First-principles data

| Formula | Space group | System | Method | Remark | Classical electron-capture energy barrier from the crossing of the configuration-coordinate curves, initial charge 0 [eV] | Marcus barrier for electron capture in charge state 0 [eV] |
|---|---|---|---|---|---|---|
| β-silicon nitride | No. 176 | Fe_i defect, total magnetic moment 2 μB for q = 0 and 3 μB for q = -1, metastable configuration at q = -1 | DD-r2SCAN | such barriers missed their lab check, and real ones can be far lower | 0.00 | 0.01 |